{"formula": "silver aluminum disulfide", "sg": "Pna21, orthorhombic", "case": "(100) surface plane, d_slab = 6.6 Å", "observed": "bulk AgAlS2 (chalcopyrite, I-42d): band gap = 3.13 eV", "xc": "optB88-vdW", "calculated band gap [eV]": 2.17}
{"formula": "B2 RhGa", "sg": "Pm-3m, cubic", "case": "(110) surface plane, d_slab = 8.5 Å", "xc": "r2SCAN meta-GGA", "calculated band gap [eV]": 0.00}
{"formula": "ZrGe", "sg": "Pnma", "case": "(001) surface, 10.7 Å film", "observed": "bulk ZrGe (Pnma): band gap = 0 eV (metallic, no gap)", "xc": "HSEsol", "calculated band gap [eV]": 0.00}
{"formula": "Y3Au2Zn3", "sg": "Cmcm", "case": "(110) surface, 8.1 Å film", "xc": "r2SCAN+SOC", "calculated band gap [eV]": 0.00}
{"formula": "intermetallic Sc5Ru4Rh", "sg": "P4/mmm, tetragonal", "case": "(110) surface plane, d_slab = 4.5 Å", "xc": "HISS", "calculated band gap [eV]": 0.00}
{"formula": "Ni5Ge (nickel germanide)", "sg": "Cmmm, orthorhombic", "case": "(100) surface plane, d_slab = 3.5 Å", "xc": "HSE06 hybrid DFT", "calculated band gap [eV]": 0.00}
{"formula": "SrPbTi6O14 (strontium lead titanium oxide)", "sg": "Pm, monoclinic", "xc": "DFT (PBEsol)", "calculated band gap [eV]": 1.79}
{"formula": "Mg2HgHf3Ti3Ag3", "sg": "Cmm2, orthorhombic", "xc": "HSE06 hybrid DFT", "calculated band gap [eV]": 0.00}
{"formula": "intermetallic CoAgRu", "sg": "P2/m, monoclinic", "xc": "PBEsol+DMFT", "calculated band gap [eV]": 0.00}
{"formula": "CaRu2GeAs", "sg": "I4mm, tetragonal", "case": "(100) surface plane, d_slab = 6.3 Å", "xc": "DFT (PBEsol)", "calculated band gap [eV]": 0.00}
{"formula": "Pt3S2Te2Se2", "case": "atomically thin sheet", "xc": "r2SCAN meta-GGA", "calculated band gap [eV]": 0.92}
{"formula": "MgZrRuRh", "sg": "F-43m", "case": "(110) surface, 4.5 Å film", "xc": "HSE03", "calculated band gap [eV]": 0.00}